DFT results

| crystal | system | method | result |
|---|---|---|---|
| gas-phase ligand exchange Ir(MeCp)(chd) + AlCl3 → Ir(chd)Cl + Al(MeCp)Cl2 | chd: 1,3-cyclohexadiene | ωB97X-D3(BJ) | first reactant's reacting Ir–C bond length 2.18 Å; Mayer bond index for the Ir-C bond that reacts in the first reactant 2.12; Hirshfeld stockholder charge of the first reactant's iridium atom 0.15 e; separation between the Al and Cl atoms of the second reactant's reacting bond 2.07 Å; Mayer bond order of the reacting Al-Cl bond in the second reactant 1.27; Hirshfeld charge at the Al center of the second reactant 0.54 e |
| reactant complex of the gas-phase ligand exchange IrCp(CO)2 + AlCl3 → IrCl(CO)2 + AlCpCl2 | singlet state | ωB97X-D3(BJ) | Ir-C internuclear distance for the bond broken in going from reactants to products 2.22 Å; Ir-C Mayer bond order (bond broken by the reaction) 1.92; Al-Cl internuclear distance for the bond broken in going from reactants to products 2.13 Å; Al-Cl Mayer bond order (bond broken by the reaction) 1.08; Ir–Cl distance (bond formed in the reaction) 3.71 Å; Ir-Cl MBO (bond formed on reaction) 0.02 |
| gas-phase protolysis Ir(EtCp)(chd) + HI → Ir(chd)I + EtCpH | EtCpH: 1-ethylcyclopentadiene, chd: 1,3-cyclohexadiene | ωB97X-D3(BJ) | first reactant's reacting Ir–C bond length 2.19 Å; Mayer bond index for the Ir-C bond that reacts in the first reactant 2.12; Hirshfeld stockholder charge of the first reactant's iridium atom 0.15 e; separation between the H and I atoms of the second reactant's reacting bond 1.61 Å; Mayer bond order of the reacting H-I bond in the second reactant 0.99 |
| the gas-phase ligand exchange Ir(acac)(CO)2 + Al(CH3)3 → Ir(CH3)(CO)2 + Al(acac)(CH3)2 | acac: acetylacetonate | ωB97X-D3(BJ) | length of the new iridium–carbon bond in the first reaction product 2.06 Å; first-product Mayer bond order for the newly created Ir–C bond 0.90; Hirshfeld charge of Ir in the first product 0.12 e; Al-O distance (new bond, second product) 1.85 Å; BO_Mayer(Al–O) of the new bond in product 2 1.34; Al Hirshfeld charge (product 2) 0.50 e |